At the r2SCAN meta-GGA level, an O vacancy holding one H (charge +1) in amorphous InGaZnO4 of low density (5.24 g/cm³) (remark: not checked against measurements; a learned potential made the glass; without the cell's charged background, about 0.2 eV higher per unit of positive charge; with the core hole its sign may differ; some sites aren't minima in HSE06; some sites include a lasting rearrangement of the glass) shows an initial-state O 1s binding-energy shift (averaged over the O within 4 Å of the defect, relative to the same atoms without it, mean over 24 sites) of 0.09 eV, an initial-state O 1s binding-energy shift (averaged over the O within 4 Å of the defect, relative to the same atoms without it, lowest of 24 sites) of -0.38 eV and an initial-state O 1s binding-energy shift (averaged over the O within 4 Å of the defect, relative to the same atoms without it, highest of 24 sites) of 0.24 eV.